formula	system	functional	remark	result
clean (111) facet of Cu	reaction RuO4 → RuO3* + O* at a full inhibitor layer of diethyl sulfide (bound by Et2S → C4H9S* + ½ H2; 2.7 per nm²), slab cell with a surface area of 1.48 nm²	r2SCAN+rVV10	not checked against measurements; the inhibitors move aside, over an unknown barrier	reaction energy from the separated reactants to the adsorbed products -3.32 eV
reaction CH3NCH* → CH3N* + CH* on Mo/Si-terminated tetragonal MoSi2(110)	-	r2SCAN+rVV10//rev-vdW-DF2	not checked against measurements	ΔE$_{rxn}$ (species adsorbed separately) -1.16 eV
CH$_2$C* decomposition to CHC* + H* on the Si termination of C49-TiSi$_2$(021) in the a < c < b cell setting	-	rev-vdW-DF2	not checked against measurements	ΔE$_{rxn}$ (species adsorbed separately) 0.01 eV
the reaction Ru(C2H5)(Cp)* → Ru(C2H5)* + (Cp)* on Ru(10-11)	-	optB88-vdW//rev-vdW-DF2	this method puts whole depositions too far uphill	ΔE$_{rxn}$ (species adsorbed separately) -0.67 eV
reaction MoH(NH2)Cp2* → Mo(NH2)Cp2* + H* on Mo/N-terminated β-Mo2N(001)	-	optB88-vdW//rev-vdW-DF2	this method puts whole depositions too far uphill	ΔE$_{rxn}$ (species adsorbed separately) 0.07 eV
reaction Me-amd* + HI* → HMe-amd* + I* on Rh(111)	HMe-amd: N,N'-dimethylacetamidine, Me-amd: N,N'-dimethylacetamidinate	RPBE//rev-vdW-DF2	not checked against measurements	ΔE$_{rxn}$ (species adsorbed separately) -1.48 eV
the reaction Al(N(CH3)2)3Br* → Al(N(CH3)2)3* + Br* on Al-terminated Al3Ta(110)	-	optB88-vdW//rev-vdW-DF2	this method puts whole depositions too far uphill	ΔE$_{rxn}$ (species adsorbed separately) -0.36 eV
reaction H2O* + O* → 2 OH* on Ni-terminated δ-Ni2Si(100) (axes b < a < c)	-	optB88-vdW//rev-vdW-DF2	not checked against measurements	ΔE$_{rxn}$ (species adsorbed separately) -0.38 eV
hydroxylated wurtzite ZnO(0001), with 5.6 bridging OH per nm²	reaction O-ZnEt* + O3 → O-Zn(CH2CH2-OOOH)* (oxidant's insertion; following O-H* + ZnEt2 → O-ZnEt* + C2H6; the grafted Zn is bonded to one O and one OH of the surface), 1.08 nm² cell	RPBE//r2SCAN+rVV10	not checked against measurements; the polar slab has an unscreened field	product energy referenced to the separated reactants -1.38 eV; E(product, best site found) − E(separated reactants) -1.74 eV
H$_2$O* dissociation to OH* + H* over Si-precovered, Si-terminated CoSi$_2$(111) (16.1 adatoms/nm²)	lateral cell area: 1.12 nm²	optB88-vdW//rev-vdW-DF2	not checked against measurements	ΔE$_{rxn}$ (species adsorbed separately) -1.34 eV
clean (110) facet of W	reaction SiMe2(C2H4CF3)(NMe2) → SiMe2(C2H4CF3)* + NMe2* (SiMe2(C2H4CF3)(NMe2) = (dimethylamino)dimethyl(3,3,3-trifluoropropyl)silane), slab cell with a surface area of 1.13 nm²	optB88-vdW//r2SCAN+rVV10	not checked against measurements	E(adsorbed products) − E(separated reactants), with the surface annealed -2.01 eV
GeO$_2$ glass	reaction Ge-O + HF → Ge-F + H-O of one molecule with one Ge-O bond, attack at the Ge of one GeO4 unit, 1.75 Å bond taken as typical, leaving O shared by 2 Ge with a bridging angle of 132°	rev-vdW-DF2 on r2SCAN+rVV10 geometries	the same calculation in r2SCAN+rVV10 missed its lab check on reaction energies; a learned potential made the glass; the attacked bond doesn't fully break	net reaction energy E$_{rxn}$ (reference: molecule in vacuum and empty glass matrix, negative values favorable) -0.08 eV
elementary step HF(ads) + O(ads) → OH(ads) + F(ads) on Ir(111)	-	rev-vdW-DF2	not checked against measurements	ΔE$_{rxn}$ (species adsorbed separately) 0.18 eV
Si$_2$N$_2$O glass	reaction Si-N + H2O → Si-OH + H-N of one molecule with one Si-N bond, minimum from a search over such bonds	rev-vdW-DF2 on r2SCAN+rVV10 geometries	the same calculation in r2SCAN+rVV10 missed its lab check on reaction energies; a learned potential made the glass	net reaction energy E$_{rxn}$ (reference: molecule in vacuum and empty glass matrix, negative values favorable) -1.60 eV
H-covered Si(110)	reaction H* + H* → H2(g) (recombinative desorption) at two bonded surface atoms (Si-H and Si-H), 1.25 nm² cell	HSE06-D3(BJ)//r2SCAN+rVV10	not checked against measurements	reaction energy ΔE$_r$ to the isolated products 2.25 eV; reaction energy, final state = products on the surface before desorption 2.16 eV; desorption energy of the gas-phase product 0.09 eV
MoO(C$_2$H$_5$)Cl$_3$* → MoOCl$_3$* + C$_2$H$_5$* on Mo(110)	-	RPBE//rev-vdW-DF2	this method puts whole depositions too far uphill	ΔE$_{rxn}$ (species adsorbed separately) -0.87 eV
elementary step CHCHCHCCH* → CHCHCHC* + CH* on CoSi(100) with mixed Co/Si termination	-	r2SCAN+rVV10//rev-vdW-DF2	not checked against measurements; the slab's lower magnetic state isn't used	ΔE$_{rxn}$ (species adsorbed separately) -0.32 eV
amorphous Si$_3$N$_4$ with surface densities of 4.3 NH$_2$ and 4.3 NH per nm²	reaction N-H* + MoO2Cl2 → N-MoO2Cl* + HCl at a full inhibitor layer of CF3C2H4SH (bound by CF3C2H4SH + NH2* → C3H4SF3* + NH3; 3.4 per nm²), slab cell with a surface area of 1.16 nm²	optB88-vdW//r2SCAN+rVV10	not checked against measurements; its edge-sharing tetrahedra may be unusually reactive; one patch of a glass that a learned potential made; the slab has a lower form	reaction energy from the separated reactants to the adsorbed products 0.64 eV
OH-terminated amorphous SiO$_2$ (4.1 OH/nm²)	reaction O-H* + (O)2AlCl* → (O)3Al* + HCl (later ligand exchange; following O-H* + AlCl3 → O-AlCl2* + HCl and then O-H* + O-AlCl2* → (O)2AlCl* + HCl; the grafted Al is bonded to two O and one OH of the surface), lateral cell area of 1.45 nm²	RPBE//r2SCAN+rVV10	not checked against measurements; one patch of a glass that a learned potential made	reaction energy ΔE$_r$ to the isolated products 1.18 eV; best-site reaction energy, products separated 1.09 eV; reaction energy, final state = products on the surface before desorption 0.98 eV; desorption energy of the gas-phase product 0.20 eV
CH$_3$CHCHCCH* → CH$_3$CCHCCH* + H* on Al/Ir-terminated IrAl(110)	-	optB88-vdW//rev-vdW-DF2	not checked against measurements	ΔE$_{rxn}$ (species adsorbed separately) -0.03 eV
the reaction Ti(CH3C(CH2)CH3)F3* → TiF3* + CH3C(CH2)CH3* on Al-terminated Al3Ti(110)	-	optB88-vdW//rev-vdW-DF2	this method puts whole depositions too far uphill	ΔE$_{rxn}$ (species adsorbed separately) 0.45 eV
reaction Ru(Me-amd)2* → Ru(CH3NC(CH3)NCH2)(Me-amd)* + H* on Ru/Si-terminated CsCl-type RuSi(110)	Me-amd: N,N'-dimethylacetamidinate	r2SCAN+rVV10//rev-vdW-DF2	this method puts whole depositions too far uphill	ΔE$_{rxn}$ (species adsorbed separately) 0.73 eV
elementary step Sc(CH$_3$)I$_2$* → ScI$_2$* + CH$_3$* on Al$_3$Sc(111) with mixed Al/Sc termination	-	RPBE//rev-vdW-DF2	this method puts whole depositions too far uphill	ΔE$_{rxn}$ (species adsorbed separately) 0.15 eV
reaction Sc(acac)* → Sc(CH3C(O)CHC(CH2)O)* + H* on Sc/Si-terminated ScSi(010) (axes c < a < b)	acac: acetylacetonate	optB88-vdW//rev-vdW-DF2	this method puts whole depositions too far uphill; the program warned about an electronic state	ΔE$_{rxn}$ (species adsorbed separately) 0.10 eV
Si-rich a-SiN:H with 13 at.% H (Si$_{52}$N$_{56}$H$_{16}$ model)	reaction Si-H + HF → Si-F + H2 of one molecule with one Si-H bond, minimum from a search over such bonds	r2SCAN on r2SCAN+rVV10 geometries	the same calculation in r2SCAN+rVV10 missed its lab check on reaction energies; the glass is a bond-switching model	energy change on reaction (starting from the free gas and the empty glass, by-product lost to the gas phase, negative if energetically favoured) -1.57 eV
a-HfO$_2$ with a surface OH coverage of 6.7 per nm²	reaction O-H* + HfCp(NMe2)3 → O-Hf(C5H5)(NMe2)2* + HNMe2 (HfCp(NMe2)3 = (cyclopentadienyl)tris(dimethylamido)hafnium) at a full inhibitor layer of trichloro(propyl)silane (bound by Si(nPr)Cl3 + H* → SiC3H7Cl2* + HCl; 2.5 per nm²), slab cell with a surface area of 1.19 nm²	optB88-vdW//r2SCAN+rVV10	not checked against measurements; a spectator ligand has slipped on or left its metal; one patch of a glass that a learned potential made	reaction energy from the separated reactants to the adsorbed products 0.88 eV
2×1-reconstructed Si(001), otherwise H-terminated	reaction GeH3* + H* → GeH2* + H2(g) (elimination from an adsorbed fragment; the group's H leaves with the other site's H) at the two atoms of one dimer (Ge-GeH3 and Ge-H), lateral cell area of 2.36 nm²	HSE06-D3(BJ)//r2SCAN+rVV10	not checked against measurements	best-site reaction energy, products separated 1.19 eV
surface reaction CH$_3$CH$_2$CO_ads → CH$_3$CHCO_ads + H_ads on single-crystal Co(0001)	-	r2SCAN+rVV10//rev-vdW-DF2	not checked against measurements	ΔE$_{rxn}$ (species adsorbed separately) 0.12 eV
clean Si(001)-2×1	reaction BH3(g) → BH2* + H* (dissociative adsorption; BH2 goes to the C atom and H to the Si atom) at the two atoms of one dimer (bare Si and bare C), 2.36 nm² cell	HSE06-D3(BJ)//r2SCAN+rVV10	not checked against measurements	product energy referenced to the separated reactants -2.69 eV